{"formula": "hafnium zirconate (HfZrO4)", "sg": "Pc", "case": "titanium replacing hafnium (Ti_Hf), net spin 0 μB at charge 0 and 1 μB at charge -1", "xc": "HISS", "remark": "such values missed their lab check", "vertical emission energy if radiative (electron capture at charge 0) [eV]": 1.35, "vertical photoionization energy (electron release from charge -1) [eV]": 3.80}
{"formula": "HI adsorbed on bare monoclinic HfO2(-111)", "case": "coverage 0.76 per nm², reacted: split into I (on Hf) and H (on O), 1 I-H bond opened", "xc": "r2SCAN+rVV10", "remark": "not checked against measurements; other products may be lower", "reactive adsorption energy from the gas (negative if exothermic) [eV]": -2.27}
{"formula": "polar orthorhombic (Pca21) ZrO2 with Si on 3.12% of the cation sites and Ce on 3.12% of the cation sites", "case": "stress-free, one quasi-random Zr30SiCeO64 cell", "xc": "r2SCAN+rVV10", "remark": "not checked against measurements", "calculated band gap (counting any defect levels) [eV]": 2.33}
{"formula": "Ga–O bond cleavage in Ga(OH)2(H2O)-OGa(OH)2(H2O) (a cluster model of Ga2O3) by HCl in aqueous solution", "case": "3 further explicit waters, etchant at 1 mol/L, its parts already together, a path on which the metal first binds the new group", "xc": "LC-ωPBE-D3(BJ)/SMD//B3LYP-D4", "remark": "this method missed its lab check; includes the metal's uptake of water; the metal may hold too few waters; forms with a further bridge, which can be much lower, were left out", "Gibbs energy of the reactant complex relative to the separated reactants (25 °C) [kJ/mol]": -34.5, "Gibbs energy of the first transition state relative to the separated reactants (Ga-Cl forms and H transfer, 25 °C) [kJ/mol]": -24.5, "Gibbs energy of the product complex relative to the separated reactants (25 °C) [kJ/mol]": -39.3}
{"formula": "clean GaP(001) (2×4) surface reconstructed with mixed dimers", "case": "reaction Si2H6(g) → SiH3* + SiH3* (dissociative adsorption; SiH3 goes to the Ga atom and SiH3 to the P atom) at the two atoms of one dimer (bare Ga and bare P), 2.36 nm² cell", "xc": "RPBE//r2SCAN+rVV10", "remark": "r2SCAN+rVV10 missed its lab check on barriers; the path's product lies well above the lowest", "activation barrier (from the adsorbed state) [eV]": 0.95, "transition-state energy (relative to the separated reactants) [eV]": 1.14, "reverse barrier [eV]": 0.52, "overall barrier (largest rise from any state to a later one) [eV]": 1.14}
{"formula": "the reaction Rh(hfac)(CO)2* + O* → Rh(CO)2* + CF3C(O)2CHC(CF3)O* on Rh(111)", "case": "hfac: hexafluoroacetylacetonate", "xc": "harmonic transition-state theory on RPBE//rev-vdW-DF2", "remark": "a ligand is bound by another atom than usual; the saddle is only one stage's, and another may be higher; DFT didn't follow the whole path", "log10 of the backward rate constant in s⁻¹ (300 °C, per site at unit coverages)": 8.3}
{"formula": "N-covered CoSi2(111), Si-Co-Si trilayer terminated (3.6 N per nm², starting from the bare surface)", "case": "reaction NH3(g) → N(surface) + 3/2 H2(g), 1.10 nm² cell", "xc": "RPBE//r2SCAN+rVV10", "remark": "not checked against measurements; a rebuilt layer, which a real surface needn't reach; this coverage is unstable against its neighbours, or a lower structure was missed", "mean reaction energy (from zero up to this coverage) [eV]": 0.95}
{"formula": "amorphous SiO2 on amorphous InGaZnO4", "case": "O atom (bonded to 1 Si at 1.64 Å and 2 In at 2.13 to 2.34 Å; 2.8 Å from the defect's centre; 0.1 Å into the amorphous SiO2 from the interface) at an O vacancy with added NH (charge 0; 1.6 Å into the amorphous InGaZnO4 from the interface) in a stack", "xc": "PBEsol ΔSCF on HSE06 geometries", "remark": "atoms' shifts narrowly missed their lab check; one small model of the interface", "core-level O 1s binding-energy shift (relative to the same atom without the defect) [eV]": -0.24, "initial-state part of the O 1s shift (relative to the same atom without the defect) [eV]": -0.22, "final-state (screening) part of the O 1s shift (relative to the same atom without the defect) [eV]": -0.02}